Simulation summary

formula	space group	system	experimental value	method	remark	result
Ba2Sr2Ca4Si3Ge	I4mm	-	-	HSE06	-	calculated minimum direct band gap 0.754 eV; harmonic mean of the directional hole effective masses 0.419 mₑ
tetragonal scheelite BiVO4	I41/a	+2% uniaxial strain along [001]	unstrained BiVO4 (monoclinic scheelite): static permittivity 68 (ceramic, at microwave frequency)	PBEsol	-	ε(0) 58.9
Ta5NbN6	P-6	-	-	PBEsol	doubtful	density of electronic states g(E) within roughly 0.4 eV on either side of the Fermi level 0.109 states/eV per atom
MgCdSSe	P3m1	+1% biaxial strain in the (0001) plane	-	r2SCAN	-	ε(0) 8.0
Cs2RbKS2	P-4m2	-	-	LDA	doubtful: it includes the strain energy of another functional's geometry	excess enthalpy over a mechanical mixture of P-4m2 Rb3KS2 and P-4m2 Cs3KS2 10.66 meV atom⁻¹
CoCuPd8	Cmmm	at 6 GPa	-	vdW-DF	-	density of electronic states g(E) within roughly 0.2 eV on either side of the Fermi level 1.531 states/eV per atom; spin polarization near EF -39.43 %; maximum local spin moment 2.036 Bohr magnetons
TaAu3Zn2	P4/mmm	on the lattice of TaCu3Zn2	-	r2SCAN+SOC	-	calculated energy band gap 0.00 eV
Sn3PbSi	R3m	-	-	SCAN+rVV10	doubtful: it includes the strain energy of another functional's geometry	formation enthalpy 0.17 eV atom⁻¹